Simulation summary

RPBE//rev-vdW-DF2 run on the reaction CCCHC(CF)O* → CCCHC(C)O* + F* on Al/Cu-terminated θ-CuAl2(101) (remark: not checked against measurements) finished: energy change of the surface reaction, each species adsorbed on its own = -2.03 eV
harmonic transition-state theory on r2SCAN+rVV10//rev-vdW-DF2 run on reaction Ru(dmbd)(CO)3* + O* → Ru(CH3C(CH2)C(CH2)CH2)(CO)3* + OH* on Ru(10-15), dmbd: 2,3-dimethylbutadiene (remark: the same calculation in rev-vdW-DF2 missed its lab check on barriers) finished: base-10 logarithm of the per-site forward rate constant in s⁻¹ at 200 °C and unit coverages = -3.8, base-10 logarithm of the per-site forward rate constant in s⁻¹ at 300 °C and unit coverages = -0.9, base-10 logarithm of the per-site forward rate constant in s⁻¹ at 400 °C and unit coverages = 1.2, log10 of the reverse rate constant in s⁻¹ at 300 °C, per site at unit coverages = 0.0
HSE06 run on wurtzite AlN, yttrium–zinc complex (Y_{Al}–Zn_{Al}), +1 charge state, S = 1, near-C1 symmetry finished: total net spin on aluminum atoms = 0.00 electrons, total net spin on nitrogen atoms = 1.89 electrons, total net spin on yttrium atoms = 0.04 electrons, total net spin on zinc atoms = 0.07 electrons
r2SCAN+rVV10//rev-vdW-DF2 run on MeCpH adsorbed on Hf/N-terminated HfN(100), MeCpH: 1-methylcyclopentadiene (remark: the same calculation in rev-vdW-DF2 missed its lab check on binding energies) finished: harmonic free energy of adsorption at 10 Pa and 200 °C = -0.83 eV, harmonic free energy of adsorption at 10 Pa and 300 °C = -0.54 eV, harmonic free energy of adsorption at 10 Pa and 400 °C = -0.26 eV
rev-vdW-DF2//r2SCAN+rVV10 run on hydroxylated m-HfO2(-111) (2.3 terminal OH nm⁻², 2.3 bridging OH nm⁻²), reaction O-H* + SiBr4 → O-SiBr3* + HBr (first ligand exchange), slab area 1.31 nm² per cell (remark: r2SCAN+rVV10 missed its lab check on barriers; a higher saddle may lie on the way; a lower path may exist) finished: ΔE‡ relative to the adsorbed reactants = 1.21 eV, barrier height measured from the separated reactants = -0.14 eV, reverse barrier from the adsorbed products = 0.57 eV, effective barrier with desorption included (largest climb from any state to a later one along the reaction path) = 1.21 eV
r2SCAN+rVV10 run on (2×1) dimer reconstruction of silicon (100) bearing one chemisorbed hydrogen atom on each dimer atom, reaction Si-H* + BCl3 → Si-Cl* + BHCl2 (ligand's swap with surface hydrogen), slab area 1.18 nm² per cell finished: ZPVE correction to ΔE‡ referenced to the adsorbed reactants = 0.03 eV, zero-point energy correction to the transition-state energy relative to the separated reactants = 0.04 eV, zero-point energy correction to the adsorption energy before reaction = 0.01 eV, zero-point vibrational energy (ZPVE) correction to the energy of reaction, from separated reactants to separated products = 0.03 eV
HSE06 run on As dangling bond (backed by two Ga and one Al) with added OH near the interface of Al2O3 on As-terminated GaAs(001), 1.0 Å from interface 2 on the GaAs side, bottom As-terminated GaAs(001) surface in contact with Al2O3 (remark: one site in one model; the site was built around H, so may be tight; a lower structure may be missing; the passivant also bonds to other atoms; not checked against measurements) finished: passivation reaction energy (negative if exothermic) exchanging atoms with O2 molecules and H2 molecules at a Fermi level at mid-gap of GaAs = -2.57 eV, passivation energy ΔE_pass with H2O as precursor and 1/2 H2 as by-product (negative = exothermic), EF at midgap of GaAs = 0.04 eV
rev-vdW-DF2 run on surface reaction HI* + O* → OH* + I* on the Al-terminated Ni2Al3(10-11) surface finished: I-H bond length in the transition state (breaking bond) = 1.73 Å, TS H···O distance (bond formation) = 1.57 Å, imaginary frequency of the transition state (magnitude, rigid slab) = 123 cm⁻¹, q_Bader(ads) at the TS = -1.78 e, zero-point energy contribution to the forward activation barrier = -0.01 eV
PBEsol run on Ir (space group Fm-3m), randomly placed Ga atoms on Ir sites, 2.9 per 100 lattice sites finished: density of states at the Fermi level = 0.88 states/(eV atom)
r2SCAN run on cubic MgO (space group Fm-3m, #225), scandium–hydrogen complex (Sc_{Mg}–H_{i}), charge 0, atom: Sc with 1 H at 1.72 Å and 6 O at 2.17 to 2.19 Å, part of the defect finished: ground-state partial charge on scandium from Bader analysis = 1.92 e
r2SCAN run on amorphous In-Zn oxide (In:Zn = 5:1), O atom (bonded to 4 In; 3.11 Å from the defect) at an O vacancy holding one H (charge -1; as H on metal; the missing O was bonded to 3 In; nearest metals In at 1.8 Å, In at 2.1 Å, In at 2.4 Å, In at 3.4 Å and In at 3.6 Å) (remark: not checked against measurements; a learned potential made the glass; it may ionize in a larger cell; metals trap two of the electrons, and in HSE06 such forms are almost never as stable as charge +1; without the cell's charged background, about 0.2 eV higher per unit of positive charge; with the core hole its sign may differ) finished: O 1s BE shift (initial state only) vs. mean O BE of the defect-free film = 0.46 eV, O 1s binding energy shift in the initial-state approximation, relative to the same atom without the defect = 0.07 eV
r2SCAN ΔSCF on r2SCAN+rVV10 geometries run on pristine W(110), C atom (bonded to 3 H and Pt, and to W of the surface) of intact adsorbed Pt(MeCp)Me3, θ = 0.88 nm⁻² (remark: not checked against measurements; partly dissociated, with a bond stretched by over 18%; at best metastable, as a reacted form is lower) finished: C 1s binding energy plus the adsorbate-free surface's work function, minus the 1s binding energy of C bonded to 3 H and Pt in gas-phase Pt(MeCp)Me3 = -0.82 eV, initial-state part of the C 1s shift (relative to C bonded to 3 H and Pt in gaseous Pt(MeCp)Me3, after adding the adsorbate-free surface's work function) = 1.65 eV, final-state (screening) part of the C 1s shift (relative to C bonded to 3 H and Pt in gaseous Pt(MeCp)Me3, after adding the adsorbate-free surface's work function) = -2.47 eV
PBEsol run on bare Rh(111) surface, band of the Al-C stretch of CH3 bonded to Al (mixed with the rock of CH3 bonded to Al; one mode per cell) at the reacting site after the step AlMe3 → AlMe2* + Me*, supercell cross-section 1.0 nm² (remark: not checked against measurements; the product may have lower forms) finished: IR intensity per cell with the field normal to the surface = 27 km/mol
r2SCAN with HSE06 band edges run on wurtzite ZnO (space group P63mc), B on O's site (remark: an unsure finite-size correction; such peaks were too low in GaN) finished: luminescence peak if a centre of charge +5 captures an electron radiatively = 0.90 eV
r2SCAN run on amorphous In-Zn oxide (In:Zn = 1:5), O atom (bonded to 1 In and 3 Zn; 3.33 Å from the defect) at two interstitial H from a split H2 (charge 0; as one H on metal and a hydroxyl; the metals nearest to either H are Zn at 1.6 Å, Zn at 2.4 Å, Zn at 2.5 Å, In at 2.6 Å and In at 2.7 Å) (remark: not checked against measurements; a learned potential made the glass; includes a lasting rearrangement of the glass; with the core hole its sign may differ) finished: O 1s BE shift (initial state only) vs. mean O BE of the defect-free film = 0.27 eV, O 1s binding energy shift in the initial-state approximation, relative to the same atom without the defect = 0.03 eV
HSE06 run on tetragonal polymorph of ZrO2 (P42/nmc) with 3.12% of its cation sites taken by Ca and 3.12% by W, relaxed lattice parameters and positions (zero stress), one Zr30CaWO64 SQS, no configurational averaging (remark: not checked against measurements) finished: min(apc, bpc, cpc) = 5.086 Å, bpc (apc ≤ bpc ≤ cpc) = 5.089 Å, longest pseudocubic lattice parameter = 5.233 Å
G0W0@ωB97X-D3(BJ)//ωB97X-D3(BJ) run on gaseous As(OMe)2, name: dimethoxoarsenic (remark: not checked against measurements) finished: binding energy of occupied level 13, counted from the highest, with levels of like energy grouped = 16.3 eV, binding energy of occupied level 14, counted from the highest, with levels of like energy grouped = 18.8 eV, binding energy of occupied level 15, counted from the highest, with levels of like energy grouped = 19.3 eV, binding energy of occupied level 16, counted from the highest, with levels of like energy grouped = 22.4 eV, binding energy of occupied level 17, counted from the highest, with levels of like energy grouped = 22.9 eV, binding energy of occupied level 18, counted from the highest, with levels of like energy grouped = 30.6 eV
r2SCAN molecular dynamics run on Si3N4(10-10) (β), bare then modified, 2 N ⟶ 3 O at 3.0 nm⁻², recoil ejection of Si from the surface, θ = 0° kick along the outward normal to Si, 21.42 eV, anchored by 2 Si-N and 2 Si-O bonds, 0.88 Å below the highest atom, 1.32 nm² cell, 0 K, single trajectory finished: force on Si at 41.48 fs (positive back toward the surface) = 3.50 eV/Å, force on Si at 52.23 fs (positive back toward the surface) = 2.17 eV/Å, force on Si at 64.78 fs (positive back toward the surface) = 1.26 eV/Å, force on Si at 81.27 fs (positive back toward the surface) = 0.79 eV/Å, force on Si at 99.15 fs (positive back toward the surface) = 0.24 eV/Å
rev-vdW-DF2//r2SCAN+rVV10 run on YF3(010) with one added YF3 unit, reaction Y* + 3 F* + Sn(acac)2(g) → YF2(acac)(g) + SnF(acac)(g) at the added Y atom (originally bonded to 6 F), 1.66 nm² cell (remark: r2SCAN+rVV10 missed its lab check on which materials etch) finished: overall reaction energy per atom removed = 1.99 eV
PBEsol on r2SCAN geometries run on single interstitial Ru atom in a-GeSe, mean over the most stable site of each cell (remark: not checked against measurements; a learned potential made the glass; a charge between them is left out, as it didn't stay on the guest) finished: transition level (+2/0) above Ev = 0.14 eV
DD-PBE0 on HSE06 geometries run on hexagonal La2O3 (space group P-3m1), Si on La's site next to a vacancy of La, charge -1, spin 1/2, about C1 symmetry, nucleus: O with 1 O at 2.40 Å and 4 La at 2.48 to 3.04 Å, with the most spin (remark: this charge is never the stable one) finished: Fermi contact hyperfine coupling a_iso of ¹⁷O = -39.8 MHz, axial component of the ¹⁷O hyperfine tensor, (A∥ − A_iso)/2 = -110 MHz, oxygen-17 quadrupole coupling constant (QCC) = -12.9 MHz, Voronoi atomic spin population ρ = 0.746 electrons
LAK on r2SCAN geometries run on amorphous In-Ga-Zn-O (In:Ga:Zn = 2:1:2), O atom (bonded to 1 Ga and 3 Zn at 1.91 to 2.08 Å), quenched sample no. 7, free of defects (remark: such values missed their lab check; a learned potential made the glass) finished: NQCC C_Q for ¹⁷O = -2.44 MHz
r2SCAN run on amorphous In-Ga-Zn-O (In:Ga:Zn = 2:3:1), O atom (bonded to 2 In and 1 Ga; 3.96 Å from the defect) at an O vacancy holding one H (charge +1; as H on metal; the missing O was bonded to 1 In and 2 Ga; nearest metals Ga at 1.8 Å, In at 1.9 Å, Ga at 2.8 Å, Ga at 3.3 Å and Ga at 3.4 Å) (remark: such values missed their lab check; a learned potential made the glass) finished: NQCC C_Q for ¹⁷O = 5.05 MHz, EFG asymmetry parameter η = 0.01
HSE06 run on a Ga vacancy with added H near the interface of SiO2 on the polar faces of GaN, 3.3 Å into the GaN from interface 1, the Ga face, (0001), of GaN against SiO2 (remark: one site in one model; the defect moves or rebonds away from this site; this method missed its lab check) finished: isotropic HFCC (14N) of the atom with the largest spin population, charge state +3 = 16.8 MHz